## Ta6AlGe (space group Pm-3)
MACE-MPA-0 (machine-learned potential) results
V/N: 17 Å³/atom

## Ta2NbAsN2 (space group Amm2)
DFT-PBEsol results
remark: without LO-TO splitting
highest optical phonon frequency at Γ: 513 cm-1